V2Mo2S4Te3Se [Pm]; rev-vdW-DF2; density of states within about 0.4 eV of the Fermi level 0.374 states/eV per atom; spin polarisation near the Fermi level -22.52 %; largest spin moment on one atom 0.715 μB; energy of mixing from VMoS2Te2 and VMoS2Se2 in the R3m structure 4.494 meV/atom
WPd3 [I4/mmm]; WC; density of states within about 0.2 eV of the Fermi level 0.673 states/eV per atom; mean Fermi velocity 3.872 10⁵ m/s